DFT results

Calculations on interstitial B in diamond cubic Si [Fd-3m] (in its lowest form at each charge) with DFT-r2SCAN yield a lowest principal value of the elastic dipole tensor for q = +1, E_F = E_VBM (positive = expansive) of -3.8 eV, a middle principal elastic dipole moment at charge +1, Fermi level at VBM (sign convention: positive expands the crystal) of -1.4 eV and a P_1 in the +1 charge state for E_F = E_v (elastic dipole principal values ordered P_1 ≥ P_2 ≥ P_3, positive for dilatation of the crystal) of -1.4 eV. Calculations on the O–As complex (O_i–As_Si) in alpha-quartz silicon(IV) oxide (most stable configuration of each charge state) with DFT-HSE06 (remark: not checked against measurements) yield a lowest principal value of the elastic dipole tensor for q = -1, E_F = E_VBM (positive = expansive) of -0.9 eV, a middle principal elastic dipole moment at charge -1, Fermi level at VBM (sign convention: positive expands the crystal) of 7.3 eV and a P_1 in the -1 charge state for E_F = E_v (elastic dipole principal values ordered P_1 ≥ P_2 ≥ P_3, positive for dilatation of the crystal) of 9.8 eV. With DFT-PBEsol, we obtain for Cr on Al's site in theta-CuAl2 [I4/mcm] (remark: not checked against measurements) a lowest principal value of the force dipole tensor (positive when it dilates the crystal) of -4.1 eV, a middle principal value of the elastic dipole tensor P_ij (positive = expands the crystal) of -2.2 eV and a highest principal component of the elastic dipole tensor, P_max (positive for expansion of the host) of -0.4 eV. Calculations on the vacancy–N complex (VSi–NC) in 4H-carborundum [P6_3mc] (most stable configuration of each charge state) with DFT-HSE06 (remark: not checked against measurements) yield a lowest principal value of the elastic dipole tensor for q = -2, E_F = E_VBM (positive = expansive) of -4.6 eV, a middle principal elastic dipole moment at charge -2, Fermi level at VBM (sign convention: positive expands the crystal) of 2.9 eV and a P_1 in the -2 charge state for E_F = E_v (elastic dipole principal values ordered P_1 ≥ P_2 ≥ P_3, positive for dilatation of the crystal) of 6.8 eV. Calculations on Ti at a substitutional site (TiGe) in diamond-cubic germanium [Fd-3m] (most stable configuration of each charge state) with DFT-r2SCAN yield a lowest principal value of the elastic dipole tensor for q = -1, E_F = E_VBM (positive = expansive) of 3.2 eV, a middle principal elastic dipole moment at charge -1, Fermi level at VBM (sign convention: positive expands the crystal) of 3.2 eV and a P_1 in the -1 charge state for E_F = E_v (elastic dipole principal values ordered P_1 ≥ P_2 ≥ P_3, positive for dilatation of the crystal) of 5.6 eV. Calculations on Si on Ga's site next to a vacancy of In in InGaZnO4 [P2/m] (with its cations ordered, in its lowest form at each charge) with DFT-r2SCAN (remark: not checked against measurements) yield a lowest principal value of the elastic dipole tensor for q = -2, E_F = E_VBM (positive = expansive) of -7.4 eV, a middle principal elastic dipole moment at charge -2, Fermi level at VBM (sign convention: positive expands the crystal) of -6.6 eV and a P_1 in the -2 charge state for E_F = E_v (elastic dipole principal values ordered P_1 ≥ P_2 ≥ P_3, positive for dilatation of the crystal) of -2.1 eV. Calculations on Pt at the Mo position (PtMo) in α-moly disilicide [I4/mmm] with RPBE (remark: not checked against measurements) yield a lowest principal value of the force dipole tensor (positive when it dilates the crystal) of 0.1 eV, a middle principal value of the elastic dipole tensor P_ij (positive = expands the crystal) of 5.1 eV and a highest principal component of the elastic dipole tensor, P_max (positive for expansion of the host) of 5.1 eV. Calculations on Pd at the Sc position (PdSc) in L12 scandium trialuminide [Pm-3m] with RPBE (remark: not checked against measurements) yield a lowest principal value of the force dipole tensor (positive when it dilates the crystal) of -1.4 eV, a middle principal value of the elastic dipole tensor P_ij (positive = expands the crystal) of -1.4 eV and a highest principal component of the elastic dipole tensor, P_max (positive for expansion of the host) of 1.7 eV. With DD-r2SCAN, we obtain for a vacancy of Ga next to a vacancy of P in zinc-blende GaP [F-43m] (in its lowest form at each charge) (remark: not checked against measurements) a lowest principal value of the elastic dipole tensor for q = +1, E_F = E_VBM (positive = expansive) of -0.1 eV, a middle principal elastic dipole moment at charge +1, Fermi level at VBM (sign convention: positive expands the crystal) of 1.7 eV and a P_1 in the +1 charge state for E_F = E_v (elastic dipole principal values ordered P_1 ≥ P_2 ≥ P_3, positive for dilatation of the crystal) of 5.9 eV. Calculations on Fe at the Ga position (FeGa) in monoclinic gallium sesquioxide (most stable configuration of each charge state) with DD-r2SCAN (remark: the supercell may bias an open shell's anisotropy; not checked against measurements) yield a lowest principal value of the elastic dipole tensor for q = -1, E_F = E_VBM (positive = expansive) of 5.1 eV, a middle principal elastic dipole moment at charge -1, Fermi level at VBM (sign convention: positive expands the crystal) of 5.8 eV and a P_1 in the -1 charge state for E_F = E_v (elastic dipole principal values ordered P_1 ≥ P_2 ≥ P_3, positive for dilatation of the crystal) of 8.7 eV. Calculations on the F–F complex (FO–FO) in α-aluminum(III) oxide (most stable configuration of each charge state) with DFT-r2SCAN (remark: not checked against measurements) yield a lowest principal value of the elastic dipole tensor for q = -2, E_F = E_VBM (positive = expansive) of 5.8 eV, a middle principal elastic dipole moment at charge -2, Fermi level at VBM (sign convention: positive expands the crystal) of 25.2 eV and a P_1 in the -2 charge state for E_F = E_v (elastic dipole principal values ordered P_1 ≥ P_2 ≥ P_3, positive for dilatation of the crystal) of 41.0 eV. With DFT-HSE06, we obtain for Sn at the Zn position (SnZn) in B4 zinc monoxide (most stable configuration of each charge state) (remark: not checked against measurements) a lowest principal value of the elastic dipole tensor for q = +2, E_F = E_VBM (positive = expansive) of 8.5 eV, a middle principal elastic dipole moment at charge +2, Fermi level at VBM (sign convention: positive expands the crystal) of 12.4 eV and a P_1 in the +2 charge state for E_F = E_v (elastic dipole principal values ordered P_1 ≥ P_2 ≥ P_3, positive for dilatation of the crystal) of 12.4 eV.